DFT results

Mg<sub>4</sub>Hf<sub>4</sub>Cu<sub>3</sub>AgZn<sub>4</sub> (P-43m) by optB86b-vdW (remark: doubtful: it includes the strain energy of another functional's geometry) -> ΔE<sub>mix</sub> vs. F-43m MgHfCuZn and F-43m MgHfAgZn 0.892 meV/atom